r2SCAN on HSE06 geometries predicts that the Sc_{Ga}–Vac_{Ga} complex in wurtzite gallium mononitride (P6_3mc) (charge -1, spin 1, about Cs symmetry, nucleus: Ga with 4 N at 1.92 to 1.94 Å, 1.93 Å from the atom with the most spin, mean of 2 alike) has an e²qQ/h for ⁶⁹Ga of 8.76 MHz and a spin density integrated over the atom's Voronoi cell of -0.004 electrons.

HSE06 predicts that the Ca_{Ga}–Zr_{Ga} complex in β-gallium sesquioxide (C2/m) (charge +1, spin 1/2, on the Ga site with 6 O at a mean 2.00 Å and the Ga site with 6 O at a mean 2.00 Å, about C1 symmetry, nucleus: Ga with 6 O at 1.93 to 2.07 Å, 2.07 Å from the atom with the most spin) has an e²qQ/h for ⁶⁹Ga of 15.0 MHz, a ηQ of 0.63, a spin density integrated over the atom's Voronoi cell of -0.005 electrons, a s-orbital spin population in the atom's PAW sphere of -0.003 electrons and a spin-up minus spin-down p occupation in the atom's PAW sphere of -0.005 electrons.